Within DFT-r2SCAN, tetragonal Ca2LaPb [P4/mmm] is found to have a maximum on-site magnetic moment of 0.16 μB, a magnetisation μ0M of 0.04 T, a magnitude of the spin polarization at the Fermi level of 46 % and an energy change from FM to the most stable non-FM ordering of 1.7 meV per magnetic atom.